CH3CH2I* → CH2CH2I* + H* on Ru(0001) already carrying 5.9 × 10¹⁴ CH3/cm² (1.02 nm² cell) was studied in r2SCAN+rVV10//rev-vdW-DF2 (remark: the same calculation in rev-vdW-DF2 missed its lab check on clean surfaces' barriers; the saddle is mainly another motion than the bond's breaking; the clean surface's value is doubtful; further bonds break past the saddle; the top lies below the separated reactants or products), where its ΔΔE_TS (covered − clean, each vs. gas phase) equals 0.67 eV.